Computed values

Formula  Space group  System  Functional  Remark  Result  lab value
ordered Hf0.5Zr0.5S2  P21/m, no. 11  free-standing 2D crystal, 1 layer  HSE06@PBE  -  theoretical bandgap energy 2.12 eV  -
GaAl6As7  Cm, no. 8  neutral vacancy on the arsenic sublattice (site 6 of 7), 42-atom cell, from the pure elements  PBE+D4  doubtful: it includes the strain energy of another functional's geometry  defect formation enthalpy ΔHf 4.29 eV  -
ordered Na0.5Li0.5NbO3  R3, no. 146  -  GGA-PBEsol  -  lattice parameter a 5.273 angstrom; c-axis length 14.81 angstrom  -
YCo2Au2As2  Pm, no. 6  -  r²SCAN  doubtful: it includes the strain energy of another functional's geometry  E_f -0.29 eV atom⁻¹  -
LaNi2SiGe  I4mm, no. 107  (110) slab, 6.2 Å film  r²SCAN  -  WF 3.76 eV  -
ordered GaAl0.25In0.75O3  R3, no. 146  -  GGA-PBE  -  ρ_calc 6.362 g cm⁻³; avg. NN distance rNN 1.977 angstrom; lattice parameter a 5.215 angstrom; c-axis length 28.00 angstrom; Al–neighbour distance averaged over the 6 closest atoms 1.987 angstrom; In–neighbour distance averaged over the 6 closest atoms 2.204 angstrom  -
wurtzite zinc telluride  -  bromine incorporated on the tellurium sublattice, 1 in 18  GGA-PBEsol  -  substitution energy 0.75 eV  -
indium monosulfide (InS)  R3m, no. 160  free-standing 2D crystal, 1 layer  DFT-LDA  -  theoretical bandgap energy 1.68 eV  bulk InS (orthorhombic, Pnnm): band gap 2.07 eV (4.2 K)
Au2CuSn3  P-6m2, no. 187  -  r²SCAN  -  mean atomic volume 21.5 Å³/atom  -
CuAsN2  I-42d, no. 122  (110) slab, 4.8 Å film  SCAN  doubtful: it includes the strain energy of another functional's geometry  surface energy γ 0.81 J m⁻²  -
BaHg  Pm-3m  (110) surface, 17.3 Å film  r²SCAN  -  WF 2.53 eV  -
ordered PbSe0.8Te0.2  R-3m, no. 166  -  DFT-LDA  doubtful: it includes the strain energy of another functional's geometry  E_f -0.47 eV atom⁻¹  -
Janus PtSSe  P3m1  sheet, 4 layers  optB88-vdW  -  cleaving energy 0.57 J m⁻²  -
SnSi2Ge3  Imm2, no. 44  (010) slab, 12.1 Å film, hydrogen-capped  PBE0@PBE  -  theoretical bandgap energy 1.89 eV  -
wurtzite cadmium telluride  P63mc, no. 186  (10-10) slab, 16.2 Å film  HSE06@PBE  -  electron affinity (EA) 4.01 eV  CdTe (F-43m): electron affinity 4.28 eV (p-type)
Cd3MnZn2O6  Cm, no. 8  -  GGA-PBE  -  net magnetization 0.40 μB per atom  -
LaRu3Si2  P6/mmm  Sb substituting for Si, 16.7% Sb  GGA-PBEsol  -  lattice parameter a 5.752 angstrom; c-axis length 3.526 angstrom; avg. dopant–NN distance (6 neighbors) 2.627 angstrom; ΔV/V (per-atom volumes) 3.213 %  -
PbCl2-type barium chloride  -  (001) slab, 4.7 Å film  r²SCAN  -  IP 8.13 eV  -
AlAsO4  I-4  -  GGA-PBEsol  -  lattice parameter a 5.124 angstrom; c-axis length 7.561 angstrom; ρ_calc 2.775 g cm⁻³; avg. NN distance rNN 1.706 angstrom; As–neighbour distance averaged over the 4 closest atoms 1.696 angstrom  AlAsO4 (trigonal, P3121): density 3.36 g/cm³ (293 K, X-ray density)
FeB4  Pnnm  (001) surface, 7.5 Å film  GGA-PBE  doubtful  electronic density of states near the Fermi level (within about 0.2 eV) 0.464 states/eV per atom  -
1T-TiSe2  P-3m1  sheet, 3 layers  PBE+D3(BJ)  -  cleaving energy 0.60 J m⁻²  -
ordered In0.2Al0.8Sb  Cm, no. 8  neutral vacancy on the aluminum sublattice (site 2 of 4), 30-atom cell, from the pure elements  revPBE  doubtful: it includes the strain energy of another functional's geometry  defect formation enthalpy ΔHf 2.44 eV  -
Cu  Fm-3m  -  PET-OMat-S (machine-learned potential)  -  arithmetic mean of the Voigt and Reuss shear moduli 48.92 GPa; VRH Young's modulus 131.9 GPa; stiffness matrix element C11 177.9 GPa; stiffness matrix element C12 128.9 GPa; stiffness matrix element C44 77.52 GPa; polycrystalline Poisson's ratio ν (Hill average) 0.349  shear modulus 46 GPa (99.90% pure), Young's modulus 120 GPa (hard drawn), C11 168 GPa (single crystal, 300 K), C12 121 GPa (fcc, single crystal, 298 K), C44 75.4 GPa (single crystal, 298 K, adiabatic), Poisson's ratio 0.33 (fcc, polycrystal)
FeRu3  Pm-3m, no. 221  -  r²SCAN  doubtful  theoretical bandgap energy 0.00 eV  -
YSc5N6  C2/m, no. 12  (100) slab, 14.3 Å film  DFT-LDA  -  surface energy γ 3.17 J m⁻²  -
CsLuS2  P63/mmc, no. 194  neutral vacancy on the sulfur sublattice, 32-atom cell, from the pure elements  MACE-MPA-0 (machine-learned potential)  -  defect formation enthalpy ΔHf 4.15 eV  -
SnHfO3  R-3, no. 148  free-standing 2D crystal, 2 layers  r2SCAN+rVV10  -  electron affinity (EA) 2.53 eV  -
HfZrN2S  Cm, no. 8  -  MACE-MPA-0+D3(BJ) (machine-learned potential)  -  mean atomic volume 13.9 Å³/atom  -
ordered Sn0.25Si0.75O2  C2/m, no. 12  -  GGA-PBEsol  -  E_f -2.40 eV atom⁻¹  -
orthorhombic Sb2Se3  Pnma  sheet, 1 layer  HSE06@PBE  -  theoretical bandgap energy 1.27 eV  bulk Sb2Se3 (Pnma): band gap 1.15 eV
Ga2AlAs3  Imm2, no. 44  (010) slab, 6.1 Å film  DFT-LDA  -  IP 5.45 eV  -
YSc4In2N7  Cm  -  PBE0  -  theoretical bandgap energy 2.63 eV  -